First-principles data

Crystal; Space group; System; Functional; Remark; Result
gas-phase dissociative ionization e⁻ + SeCl(NMe2) → SeCl + NMe2⁺ (rearranged) + 2 e⁻; -; -; CCSD(T)//ωB97X-D3(BJ); not checked against measurements; thermochemical threshold energy at 0 K 8.13 eV
Bi_5 on bare Si(100)-p(2×2) with tilted (buckled) dimers; -; lowest-energy flat-lying configuration; r2SCAN+rVV10; -; "shortest Bi-Bi distance within the cluster 2.98 Å; shortest distance to a surface Si atom 2.71 Å; net Hirshfeld spin moment on the cluster 0.8 μB; adhesion energy against the free cluster frozen in this shape (positive if bound) 10.86 eV"
bixbyite In₂O₃; Ia-3; oxygen-site tellurium, lowest-energy configuration for each charge state; hybrid DFT (HSE06); not checked against measurements; "lowest principal value of the elastic dipole (positive if it expands the crystal) (charge 0) 22.9 eV; middle principal value of the elastic dipole (positive if it expands the crystal) (charge 0) 26.2 eV; highest principal value of the elastic dipole (positive if it expands the crystal) (charge 0) 36.0 eV"
amorphous oxide of Ga and Zn in the atomic ratio 2:1; -; O atom (bonded to 2 Ga and 1 Zn at 1.81 to 1.99 Å), non-defective cell, melt-quench realization 4; r2SCAN with semicore states; "such values missed their lab check; a learned potential made the glass"; quadrupole coupling C_Q of ¹⁷O 5.05 MHz
bare NiSi(010), in the setting Pnma, whose b is the shortest axis; -; "surface Si atom (bonded to 4 Ni and Si, and to Ru of the adsorbate; 0.2 Å above the adsorbate-free surface's top heavy atom; one of 2 alike) beside intact adsorbed Ru(EtCp)2, coverage 0.44 per nm²"; r2SCAN+rVV10; "the thin slab distorts; the surface is metastable, as it has a lower form; partly dissociated, with a bond stretched by over 18%"; "shortest bond length Si-Ni 2.28 Å; longest bond length Si-Ni 2.47 Å; bond length Si-Si 2.57 Å; bond length Si-Ru (to the adsorbate) 2.42 Å"
In/Rh(111) (single adatom, B step, triangular microfacet); -; -; r2SCAN+rVV10; "this method missed its lab check on metal adatoms; the slab's magnetism may be an artefact"; adsorption energy at the step's foot, from the free atom (negative if bound) -4.512 eV
reaction HOCl + GeH(SiH₃)₃ → HCl + GeH(SiH₃)₂(OSiH₃) in aqueous solution; -; un-ionized molecules at 1 M in pure water, without explicit solvation; ωB97M-V/SMD//B3LYP-D4; checked against only a few measurements; "Gibbs energy of reaction at 25 °C -325.8 kJ/mol; electronic energy of reaction -328.2 kJ/mol"
monoclinic HfO₂; P2₁/c; complex of hafnium-site zirconium and hafnium-site lanthanum, charge 0, spin 1/2, about C1 symmetry, nucleus: Hf with 7 O at 2.02 to 2.29 Å, 3.89 Å from the atom with the most spin; hybrid DFT (HSE06); the isotropic part lacks core polarization; "principal ¹⁷⁷Hf hyperfine value (smallest in size) 0.60 MHz; principal ¹⁷⁷Hf hyperfine value (middle in size) 0.73 MHz; principal ¹⁷⁷Hf hyperfine value (largest in size) 10.3 MHz"
Zn₄SeS₃; P-43m; zinc-site arsenic, alloy with ordered site occupancies; hybrid DFT (HSE06); a charge may not be stable; highest stable charge 3 e
a Ge vacancy near the interface of Al2O3 on Ge(001); -; 0.6 Å into the Ge from interface 1, the upper (001) face of Ge against Al2O3, at a site bonded to 2 Ge + 2 O; TASK; "one site in one model; the defect moves or rebonds away from this site; includes a wider rearrangement of the stack; its rebonding leaves an atom further out short of a bond; not converged with the cell's size; the same calculation in HSE06 missed its lab check"; transition level above valence band of Ge (-2/-4) 0.53 eV
hydrolytic cleavage of the Si–N bond of SiF₂-NH in the cyclic silicon nitride cluster SiF₂NH(SiH₂NH) by aqueous acid (H₃O⁺); -; 3 added explicit waters, c(etchant) = 1 mol/L, associative path instead of the lowest path located; ωB97M-V/C-PCM//B3LYP-D4; "this method missed its lab check; the vibrations don't confirm a saddle; ωB97M-V's Si-N barriers are far below those from measured etch rates"; Gibbs energy barrier at 25 °C (largest rise from the reactants or any minimum reached first) 39.9 kJ/mol
As₂Se₃ with an amorphous structure; -; reaction As-Se + NH3 → As-NH2 + H-Se of one molecule with one As-Se bond, one representative site, d(As–Se) = 2.41 Å, ∠As–Se–As = 94°, attacked As bound to 3 Se, leaving Se to 2 As; PBE0-D3(BJ) on r2SCAN+rVV10 geometries; "a learned potential made the glass; a higher saddle may lie on the way"; calculated gap of the cell at Γ (at the transition state) 2.53 eV
ZrO₂ (polar orthorhombic, No. 29) doped with Sc and W on 6.25% and 3.12% of the cation sites respectively; -; fully relaxed, one Zr₂₉Sc₂WO₆₄ special quasirandom structure (SQS), single-domain, x_1 along the long axis and x_3 along P, with P referenced to fluorite; DFT (PBEsol); not checked against measurements; "piezoelectric constant d33 -2.6 pm/V; piezoelectric constant d31 -3.7 pm/V; piezoelectric constant d32 -2.9 pm/V; piezoelectric constant d15 -3.9 pm/V; piezoelectric constant d24 9.5 pm/V; piezoelectric constant d33,f of a clamped film (along c) -4.64 pm/V"
freestanding ZrO₂ membrane with (-111) faces and 6 cation layers, derived from the monoclinic P21/c polymorph; -; Ca-doped in the top cation layer, 1 Ca on Zr sites and 1 oxygen vacancy per 44 Å², unpassivated; one-shot HSE06 on r2SCAN+rVV10 orbitals and geometries; not checked against measurements; solution energy (taking up rock-salt CaO and giving off monoclinic ZrO2) -0.645 eV per Ca
F-43m 3C-SiC with 1.56% Tl occupancy of the C site (7.6×10²⁰ cm⁻³); -; periodic neutral impurities, r2SCAN lattice of the undoped host, spin-orbit coupling neglected; LAK on r2SCAN geometries; "not checked against measurements; one dopant per cell can't show mixed charge states"; number of free carriers per dopant in the host's bands 0.00
Ge; -; substitutional silver impurity, at the measured lattice, charge -2, spin 1/2, about Cs symmetry, nucleus: Ge with 4 Ge at 2.43 to 2.46 Å, 6.17 Å from the atom with the most spin; hybrid DFT (HSE06); "probably depends on the cell's size; sensitive to the k-mesh"; "net spin on the atom (in its Voronoi cell) 0.013 electrons; net s spin on the atom (in its PAW sphere) 0.002 electrons; net p spin on the atom (in its PAW sphere) 0.007 electrons"